First-principles data

[DFT (r2SCAN)] Ti3Pd4Zn2 in C2/m, #12: real part of the dielectric function at 633 nm = 2.9, imaginary part of the relative permittivity at 633 nm = 23